Simulation summary

Formula & Case & Theory & Remark & Share of the mode's kinetic energy (on the other of the defect's two N) & Share of the mode's kinetic energy (on a C 1.44 Å from the defect's N) & Angle of the motion from the c axis (for the other of the defect's two N) [degrees] \\
\hline
4H-carborundum & N_i–N_i pair, 4H polytype, charge -2, Cs symmetry, local vibrational mode: the 2nd highest of 6 found about its light atoms, mainly a stretch of C-N & r2SCAN & further local modes may be missing & 0.52 & 0.41 & 30 \\